Relaxed structures from a DFT study of the aqueous equilibrium [La(HO2)2(H2O)5]⁺ ⇌ [La(HO2)2(OH)(H2O)3] + H2O + H⁺; ligand, in any protonation state: peroxide

They can include metastable forms and fragments. Learned potentials proposed many of the starting structures.

A dissolved species (15 H, 1 La and 11 O atoms, singlet), relaxed in B3LYP-D4 in a continuum of water:
27
pbc="F F F"
La 0.145 0.182 0.088
O -1.051 -0.209 -3.098
O -0.443 -1.055 -2.07
O -2.167 -2.153 -0.434
O -1.08 -2.067 0.548
O -0.058 2.569 1.466
O 1.525 -2.16 0.237
O -0.323 2.004 -1.77
O 2.588 0.657 -1.197
O 2.126 1.167 1.307
O -0.766 -0.489 2.604
O -2.53 0.548 0.078
H -0.546 -0.442 -3.895
H -1.67 -1.833 -1.25
H -0.556 2.472 2.292
H 0.868 2.244 1.669
H 0.617 -2.546 0.33
H 1.976 -2.339 1.076
H -0.598 1.372 -2.482
H 0.482 2.434 -2.097
H 3.078 -0.165 -1.352
H 2.741 0.885 -0.233
H 2.536 0.689 2.041
H -1.137 -1.247 2.079
H -0.102 -0.881 3.192
H -2.756 -0.399 -0.076
H -2.899 0.761 0.949

A dissolved species (11 H, 1 La and 9 O atoms, singlet), relaxed in B3LYP-D4 in a continuum of water:
21
pbc="F F F"
La -0.576 -0.452 0.32
O -1.141 -2.646 1.205
O -1.98 -1.801 2.079
O 1.851 -0.47 1.179
O 2.765 -0.315 0.046
O -2.567 1.534 0.197
O 0.912 1.391 -1.019
O 0.314 1.407 2.174
O -1.919 -0.165 -1.672
O 0.979 -1.973 -1.241
H 0.856 -1.849 -2.195
H -2.885 -1.972 1.763
H 1.796 1.007 -0.834
H -2.184 2.419 0.102
H 3.646 -0.351 0.454
H 0.365 2.299 1.796
H -1.563 0.051 -2.544
H 1.165 0.959 1.914
H 0.822 1.377 -1.984
H 1.847 -1.564 -1.033
H -2.505 1.113 -0.71

A dissolved species (13 H, 1 La and 10 O atoms, singlet), relaxed in B3LYP-D4 in a continuum of water:
24
pbc="F F F"
La 0.288 -0.187 -0.034
O -0.71 0.53 -2.221
O 0.52 -0.119 -2.71
O 0.604 1.207 2.292
O -0.671 1.107 3.026
O 0.782 2.376 -0.896
O 1.581 -2.229 -0.281
O -1.903 1.257 0.732
O -0.688 -1.338 2.152
O -1.813 -1.626 -0.928
O 3.053 -0.096 -0.081
H 0.2 -0.952 -3.1
H 0.699 2.162 2.135
H 0.135 2.117 -1.591
H 0.33 3.048 -0.362
H 1.512 -2.765 -1.084
H -2.721 0.74 0.717
H -1.613 1.278 1.702
H -0.813 -0.472 2.665
H -1.576 -1.704 2.027
H -1.606 -2.512 -1.264
H -1.795 -1.034 -1.711
H 2.808 -1.049 -0.274
H 3.398 0.263 -0.913

A dissolved species (9 H, 1 La and 8 O atoms, singlet), relaxed in B3LYP-D4 in a continuum of water:
18
pbc="F F F"
La -0.398 -0.323 -0.696
O -3.044 -0.255 -0.726
O -2.379 0.383 -1.88
O 0.482 -2.239 -1.897
O 1.201 -1.167 -2.615
O -0.816 -1.674 1.525
O -0.929 1.723 1.224
O 2.435 -0.321 0.539
O 1.053 1.662 -0.488
H -0.615 1.546 2.123
H 2.457 -0.223 1.502
H -0.029 -1.837 2.069
H 1.327 2.189 -1.251
H -1.479 -1.317 2.139
H -0.128 2.027 0.718
H -3.366 0.5 -0.202
H 2.112 -1.236 -2.278
H 2.116 0.562 0.193

A dissolved species (11 H, 1 La and 9 O atoms, singlet), relaxed in B3LYP-D4 in a continuum of water:
21
pbc="F F F"
La -0.173 0.016 0.314
O -2.642 -0.32 -1.981
O -1.593 0.661 -1.695
O 0.733 0.05 -2.794
O 0.943 -0.884 -1.673
O 0.108 1.874 2.21
O 1.152 2.045 -0.919
O 2.497 -0.307 1.428
O -2.617 -0.984 0.631
O 0.573 -2.068 1.271
H -2.183 -0.997 -2.51
H -0.219 0.318 -2.636
H 0.989 1.883 2.618
H -0.512 1.815 2.955
H 2.05 2.202 -0.589
H 1.264 1.575 -1.777
H 1.973 -1.158 1.497
H 2.564 0.028 2.335
H -2.88 -0.932 -0.321
H -2.653 -1.924 0.865
H 0.626 -2.895 0.772

A dissolved species (9 H, 1 La and 8 O atoms, singlet), relaxed in B3LYP-D4 in a continuum of water:
18
pbc="F F F"
La -0.113 0.033 0.045
O -2.484 0.627 -0.052
O -1.902 1.983 -0.071
O 0.923 -0.626 -2.088
O 0.04 0.431 -2.618
O -1.486 -2.259 0.043
O 1.597 2.076 -0.294
O 0.474 0.375 2.345
O 1.651 -1.965 0.56
H -2.096 2.327 0.818
H -0.66 -0.066 -3.075
H -2.355 -2.267 0.474
H -1.023 -3.038 0.389
H 1.523 2.542 -1.141
H 1.534 2.771 0.38
H -0.075 0.965 2.881
H 2.41 -1.991 -0.045
H 2.042 -1.918 1.447

A dissolved species (11 H, 1 La and 9 O atoms, singlet), relaxed in B3LYP-D4 in a continuum of water:
21
pbc="F F F"
La 0.368 0.101 0.228
O -0.393 -0.336 -2.13
O -1.678 0.357 -2.327
O 0.346 -0.944 2.421
O 1.778 -0.686 2.072
O 1.714 1.892 1.901
O -2.278 -0.339 0.253
O 0.134 -2.741 0.555
O -0.595 2.41 -0.775
O 2.492 -0.647 -1.151
H -1.947 0.086 -3.22
H 1.176 2.317 2.585
H 1.891 0.95 2.225
H -2.817 0.276 0.773
H -2.446 -0.106 -0.688
H 0.137 -2.28 1.451
H -0.788 -3 0.406
H -1.167 2.022 -1.47
H -1.185 2.947 -0.224
H 2.954 -1.427 -0.804
H 2.304 -0.854 -2.08

A dissolved species (9 H, 1 La and 8 O atoms, singlet), relaxed in B3LYP-D4 in a continuum of water:
18
pbc="F F F"
La -0.396 0.758 -0.425
O 1.865 1.366 0.402
O 2.229 0.507 1.538
O -1.326 2.565 -1.627
O -1.755 2.673 -0.185
O -0.411 0.711 2.3
O 1.086 -1.565 0.124
O -2.201 -1.163 -0.094
O 0.288 0.029 -2.89
H 3.106 0.835 1.797
H -0.805 -0.075 2.708
H 0.559 0.598 2.403
H 1.691 -1.099 0.742
H 0.663 -2.254 0.658
H -1.878 -2.078 -0.084
H -2.963 -1.17 -0.695
H 0.548 -0.892 -3.046
H -0.3 0.256 -3.628

A dissolved species with 12 outer waters (33 H, 1 La and 20 O atoms, singlet), relaxed in B3LYP-D4 in a continuum of water:
54
pbc="F F F"
La -0.552 -0.456 -0.075
O -3.154 -0.853 0.283
O -2.835 0.352 -0.501
O -0.17 -2.332 -1.655
O 0.174 -1.166 -2.481
O -0.564 -2.514 1.613
O -0.276 0.561 2.381
O 2.121 -0.516 0.329
O 0.151 1.752 -0.955
H 0.267 0.005 2.962
H 2.383 0.435 0.374
H 0.286 -2.449 2.105
H -0.414 2.493 -0.672
H -1.285 -2.48 2.284
H 0.102 1.478 2.439
H -3.247 -0.508 1.205
H 1.166 -1.16 -2.432
H 2.491 -0.856 -0.521
O -3.007 0.388 2.818
H -2.031 0.502 2.746
H -3.374 1.184 2.373
O 1.841 -3.978 -2.335
H 1.032 -3.449 -2.082
H 1.623 -4.386 -3.186
O 3.277 0.456 -4.063
H 4.051 1.024 -3.932
H 2.496 1.015 -3.807
O 2 -2.099 2.566
H 2.091 -1.545 3.356
H 2.152 -1.491 1.803
O -2.737 -2.363 3.334
H -2.56 -2.508 4.276
H -2.988 -1.418 3.264
O -2.608 -3.03 -2.523
H -1.688 -2.781 -2.227
H -2.477 -3.547 -3.331
O 2.32 2.2 0.312
H 2.948 2.713 -0.217
H 1.469 2.074 -0.265
O 2.892 -1.406 -2.131
H 2.811 -2.341 -2.414
H 3.168 -0.843 -2.896
O 0.713 3.061 2.283
H 1.114 3.494 3.051
H 1.449 2.883 1.64
O -3.566 2.387 0.974
H -4.433 2.727 0.706
H -3.35 1.628 0.341
O 1.047 1.873 -3.407
H 1.111 2.809 -3.646
H 0.682 1.86 -2.459
O -1.312 3.958 0.496
H -2.128 3.449 0.705
H -0.671 3.718 1.195

A dissolved species with 12 outer waters (33 H, 1 La and 20 O atoms, singlet), relaxed in B3LYP-D4 in a continuum of water:
54
pbc="F F F"
La -1.6 -0.407 -0.502
O -4.253 -0.445 -0.549
O -3.616 0.244 -1.685
O -0.608 -2.218 -1.852
O 0.046 -1.045 -2.447
O -1.497 -1.911 1.61
O -2.06 1.357 1.638
O 1.641 -0.444 1.02
O 0.011 1.389 -0.074
H -1.695 0.904 2.436
H 1.894 -0.136 1.908
H -0.811 -2.626 1.569
H 0.379 1.743 -0.907
H -1.253 -1.355 2.385
H -1.291 1.787 1.205
H -4.533 0.304 0.046
H 0.971 -1.088 -2.076
H 1.085 0.293 0.636
O 1.295 -3.868 -1.088
H 0.545 -3.302 -1.447
H 1.293 -4.686 -1.608
O 1.18 2.331 -2.567
H 2.07 1.929 -2.442
H 1.335 3.286 -2.551
O -4.342 2.801 -1.573
H -4.088 1.838 -1.691
H -5.145 2.922 -2.101
O 1.622 0.981 3.493
H 1.594 1.771 2.882
H 2.143 1.249 4.264
O 3.582 1.054 -2.028
H 4.309 1.051 -2.669
H 3.338 0.11 -1.887
O 1.487 2.893 1.601
H 2.366 2.816 1.166
H 0.882 2.381 0.99
O 2.51 -1.356 -1.318
H 2.31 -1.082 -0.384
H 2.428 -2.331 -1.317
O -0.865 -0.103 3.628
H 0.049 0.279 3.681
H -1.199 -0.142 4.537
O -4.715 1.757 0.995
H -3.785 1.724 1.315
H -4.676 2.33 0.196
O 0.39 -3.894 1.497
H 0.77 -3.94 0.584
H 1.134 -3.644 2.065
O 3.945 2.55 0.292
H 3.847 1.985 -0.51
H 4.576 2.075 0.854
O -2.05 -3.304 -3.824
H -1.491 -2.902 -3.102
H -1.453 -3.903 -4.295

A dissolved species with 12 outer waters (37 H, 1 La and 22 O atoms, singlet), relaxed in B3LYP-D4 in a continuum of water:
60
pbc="F F F"
La -0.189 0.282 -0.19
O -0.471 1.32 -2.48
O 0.677 0.422 -2.655
O 0.027 1.539 2.291
O -1.162 1.269 3.103
O 0.785 2.77 -0.108
O 0.657 -2.027 -0.562
O -2.448 1.396 0.779
O -0.857 -1.105 2.038
O -2.307 -1.013 -1.333
O 2.308 0.178 0.715
H 0.33 -0.325 -3.227
H -0.045 2.487 2.087
H 1.596 2.9 0.43
H 0.924 3.207 -0.978
H 0.809 -2.48 0.279
H -3.196 0.765 0.733
H -2.172 1.406 1.74
H -1.106 -0.314 2.606
H -1.627 -1.722 2.056
H -1.994 -1.918 -1.577
H -2.502 -0.58 -2.2
H 2.251 -0.476 1.451
H 2.592 1.026 1.125
O 0.034 1.996 5.303
H -0.512 1.707 4.5
H -0.525 2.628 5.78
O 2.947 -2.078 -1.821
H 2.062 -2.042 -1.323
H 3.376 -1.233 -1.625
O 2.494 -2.486 -4.463
H 2.714 -2.307 -3.51
H 3.041 -1.867 -4.97
O -3.122 -2.667 2.09
H -3.058 -3.495 1.591
H -3.656 -2.063 1.518
O 2.24 3.229 4.257
H 2.965 3.032 4.869
H 1.445 2.776 4.645
O 0.679 3.659 -2.717
H 0.219 2.761 -2.732
H 1.467 3.553 -3.271
O -0.972 -3.227 -2.097
H -1.061 -4.176 -1.932
H -0.272 -2.855 -1.436
O -2.504 0.254 -3.766
H -1.72 0.735 -3.36
H -2.087 -0.418 -4.329
O -0.114 -1.637 -4.188
H 0.791 -1.968 -4.403
H -0.464 -2.292 -3.541
O -4.254 -0.77 0.47
H -3.645 -0.93 -0.3
H -5.154 -0.769 0.112
O 2.906 2.71 1.667
H 2.672 2.891 2.616
H 3.78 3.103 1.526
O 1.734 -1.721 2.644
H 1.908 -1.469 3.563
H 0.764 -1.571 2.513

A dissolved species with 12 outer waters (37 H, 1 La and 22 O atoms, singlet), relaxed in B3LYP-D4 in a continuum of water:
60
pbc="F F F"
La 0.225 -0.237 -0.563
O -1.057 0.449 -2.59
O 0.185 -0.061 -3.18
O 1.106 0.72 1.825
O 0 0.636 2.781
O 1.42 2.028 -1.116
O 1.398 -2.324 -1.21
O -1.636 1.204 0.811
O -0.649 -1.61 1.645
O -2.037 -1.659 -1.275
O 3.088 -0.615 -0.314
H -0.073 -0.942 -3.572
H 1.224 1.704 1.702
H 0.872 2.702 -1.588
H 1.674 2.476 -0.286
H 1.405 -2.416 -2.175
H -2.423 0.625 0.878
H -1.154 1.083 1.688
H -0.435 -0.847 2.272
H -1.623 -1.572 1.555
H -1.902 -2.57 -1.634
H -2.012 -1.038 -2.039
H 2.66 -1.42 -0.75
H 3.646 -0.2 -0.988
O -1.161 3.907 0.414
H -1.46 2.974 0.508
H -0.888 3.987 -0.526
O -3.357 -0.998 0.949
H -4.278 -1.268 1.072
H -3.081 -1.313 0.053
O -1.439 -4.115 -2.256
H -2.085 -4.822 -2.397
H -0.773 -4.454 -1.589
O 0.504 -4.696 -0.529
H 0.901 -3.792 -0.747
H 0.253 -4.627 0.419
O -0.182 3.965 -2.21
H -0.754 3.559 -2.918
H 0.222 4.753 -2.602
O -0.365 -2.479 -4.218
H -0.956 -2.476 -4.986
H -0.771 -3.11 -3.578
O 1.368 3.359 1.395
H 1.556 3.724 2.295
H 0.458 3.658 1.15
O 1.883 4.106 3.978
H 1.299 4.808 4.302
H 1.542 3.271 4.395
O 1.024 1.715 4.929
H 0.326 1.764 5.599
H 0.594 1.274 4.123
O -1.636 2.573 -3.979
H -2.593 2.715 -3.924
H -1.459 1.721 -3.462
O -0.059 -4.22 2.183
H -0.86 -4.617 2.556
H -0.279 -3.262 2.065
O 4.077 -1.052 2.219
H 3.763 -0.914 1.295
H 4.764 -1.731 2.146
